{"compound": "Rb2Na12Te7", "space_group": "P-6", "method": "r2SCAN+rVV10", "Na–Te nearest-neighbor distance [angstrom]": 3.01, "Rb–Te nearest-neighbor distance [angstrom]": 3.83}
{"compound": "LaAsO₃", "space_group": "P2₁/c", "method": "DFT-r2SCAN", "atomic volume [A^3/atom]": 15.2}